DFT results

[DFT (r2SCAN)] Mn substituting for Al at the Σ5 (310)[001] symmetric tilt grain boundary in θ-CuAl2, segregation site: most open Al, boundary area per solute atom = 0.91 nm² (remark: not checked against measurements): E_seg relative to a substitutional site in bulk CuAl2 (negative if bound) = -0.40 eV